With DFT-PBE, we obtain for Al2GaSb4Tl (P-4m2) (remark: without LO-TO splitting) a highest zone-center phonon of 307 cm-1.

With MACE-MPA-0+D3(BJ) (machine-learned potential), we obtain for Ga2TeSe (P3m1) a shear modulus (Hill average) of 18.57 GPa, a Young's modulus (Hill average) of 46.28 GPa, an elastic constant C11 of 70.76 GPa, an elastic constant C12 of 21.83 GPa, an elastic constant C13 of 14.43 GPa and an elastic constant C33 of 41.85 GPa.

With PBE+D3(BJ), we obtain for HfZrGe2O8 (Pmm2) a volume of 10.7 Å³/atom.

With DFT-PBEsol, we obtain for AlCo6InN2 (P4/mmm) a density of 8.333 g/cm³, a mean distance to the nearest neighbour of 2.016 Å, a lattice constant a of 3.730 Å, a lattice constant c of 7.496 Å and a mean distance from the Al site to its 12 nearest neighbours of 2.584 Å.

Calculations on Bi2Co3In2 (C2/m) with TPSS yield a magnetic moment of 0.45 μB/atom.

Calculations on cubic perovskite KNbO3 (uniaxial strain ∥ [111]: -2.4%) with DFT-PBEsol (remark: doubtful) yield a hole mass (harmonic mean over directions) of 1.496 m_e.

With GFN1-xTB (tight binding), we obtain for WMo3S6Se2 (Cm) (at 4 GPa) a hole mass (harmonic mean over directions) of 0.725 m_e.

With HSE06@PBE, we obtain for Mg4GeHfO8 (P3m1) a calculated band gap of 5.24 eV.

With DFT (r2SCAN), we obtain for Mg3ZnO4 (P4/mmm) a bulk modulus of 176 GPa.

With HSE06@PBE, we obtain for Al2AsP (P-4m2) a calculated band gap of 1.91 eV.

With DFT-PBEsol, we obtain for AlH2F (P4/mmm) a calculated smallest direct gap of 3.772 eV.

Calculations on GePd3Si2Ti3 (P-62m) ((0001)-plane biaxial strain: -3.6%, cell clamped out of plane) with DFT (r2SCAN) yield a mean distance to the nearest neighbour of 2.445 Å, a shortest distance from Ti to its first shell of neighbours of 2.617 Å and a longest distance from Ti to its first shell of neighbours of 3.223 Å.

Calculations on Ge5N8Sn (R-3m) with HSE06@PBE yield a calculated smallest direct gap of 2.549 eV.

With DFT-PBE, we obtain for B2SbAs (P-4m2) a formation energy of 0.23 eV/atom.

With DFT-PBE, we obtain for Mo2N4WZr (P2/m) (-2% (010) biaxial strain) a density of states within about 0.2 eV of the Fermi level of 0.441 states/eV per atom, an energy relative to the unstrained cell of 16.95 meV/atom and a mean in-plane stress, positive in tension of -13.25 GPa.

Calculations on MnNbZr (Imma) (uniaxial strain ∥ [001]: +1.6%) with PW91 yield a density of states within about 0.2 eV of the Fermi level of 0.859 states/eV per atom and a largest spin moment on one atom of 0.001 μB.

Calculations on Cs2NbO6Ta (P4/mmm) with DFT-PBEsol yield a formation energy of -2.46 eV/atom.

With DFT-PBEsol, we obtain for β-Cu2O7P2 (at a pressure of 12 GPa) a density of states within about 0.4 eV of the Fermi level of 0.233 states/eV per atom and a largest spin moment on one atom of 0.643 μB.

With GFN1-xTB (tight binding), we obtain for a 2D form of PtS2 a mean in-plane Young's modulus of the sheet of 50.76 N/m.

With non-SCC DFTB+LJ (tight binding), we obtain for a 2D form of BN (uniaxially strained by -1.2% along a shortest lattice vector) a lowest optical phonon at the zone centre (negative if imaginary) of 705.4 cm⁻¹.

With PET-OMat-S (machine-learned potential), we obtain for Ta6PtAl (P-4m2) a formation energy of -0.30 eV/atom.

With DFT (r2SCAN), we obtain for HfN2W (P-6m2) (+3% (0001) biaxial strain) a volume of 11.2 Å³/atom.

Calculations on rhombohedral Al4C3 (R-3m) (-3% biaxial strain in the (0001) plane) with DFT-PBE yield a lowest optical phonon at the zone centre (negative if imaginary) of 164.6 cm⁻¹.

Calculations on Sn3Ge3Si2 (P3m1) (at 3 GPa) with DFT-PBEsol yield a volume of 24.9 Å³/atom.